[optPBE-vdW] scandium titanium nitride (Sc2Ti3N4) (P-3m1), +1% (0001) biaxial strain: N(E) within ~0.2 eV of E_F = 0.484 states/eV per atom, E_strain = 2.919 meV/atom, mean biaxial stress (tension positive) = 4.371 GPa